1. a-SiO2 (4.1 OH/nm²), butanoic acid adsorbed, lateral cell area: 1.45 nm²: transition-state theory on r²SCAN+rVV10 (remark: not checked against measurements; one patch of a glass that a learned potential made; the slab has a lower form) Arrhenius activation energy of molecular desorption (250 °C) 1.23 eV, log10 of the prefactor of molecular desorption in s⁻¹ (250 °C) 18.6, log10 of the rate constant of molecular desorption in s⁻¹ (150 °C) 3.9, log10 of the rate constant of molecular desorption in s⁻¹ (250 °C) 6.7, log10 of the rate constant of molecular desorption in s⁻¹ (350 °C) 8.6, log10 of the rate constant of molecular desorption in s⁻¹ (450 °C) 10.0